* WS2, neutral W vacancy in a sheet, 36-atom cell, S-rich: GGA-PBEsol (remark: doubtful: it includes the strain energy of another functional's geometry) E_f 4.23 eV
* Zn2SeS (space group P3m1), neutral S-on-Se antisite (site 1 of 2), 32-atom cell, from the pure elements: r²SCAN+D3(BJ)-ATM (remark: doubtful: it includes the strain energy of another functional's geometry) E_f -0.37 eV
* SnSi2C3 (space group P3m1), neutral C-on-Si antisite (site 2 of 2), 24-atom cell, from the pure elements: MACE-MPA-0+D3(BJ) (machine-learned potential) E_f 4.73 eV
* Cd2HgZn2S5 (space group R3m), neutral S vacancy (next to 3 Cd and 1 Zn), 30-atom cell, from the pure elements: r²SCAN+rVV10 (remark: doubtful: it includes the strain energy of another functional's geometry) E_f 3.02 eV